perturbation theory (r2SCAN) run on CuCdGaS3 [Cm] finished: AMSET input high-frequency relative permittivity = 7.2
perturbation theory (r2SCAN) run on In4Bi2Se9 [P-3c1, No. 165], temperature: 300, bands: hse06, carriers: electrons, doping: 19 finished: AMSET input high-frequency relative permittivity = 12.0
perturbation theory (r2SCAN) run on SnZrSe4 [Imm2, No. 44] finished: AMSET input high-frequency relative permittivity = 9.7
perturbation theory (r2SCAN) run on CaCuSF [P4/nmm], temperature: 300, bands: hse06, carriers: electrons, doping: 19 finished: AMSET input high-frequency relative permittivity = 5.1
perturbation theory (r2SCAN) run on SnRhS [P21/c, No. 14] finished: AMSET input high-frequency relative permittivity = 22.6
perturbation theory (r2SCAN) run on PN2H [P212121, No. 19] finished: AMSET input high-frequency relative permittivity = 3.5
perturbation theory (r2SCAN) run on AlScCO [R-3m, No. 166], temperature: 600, bands: hse06, carriers: electrons, doping: 19 finished: AMSET input high-frequency relative permittivity = 7.8
perturbation theory (r2SCAN) run on Cu4GeO4 [P42/n, No. 86] finished: AMSET input high-frequency relative permittivity = 6.5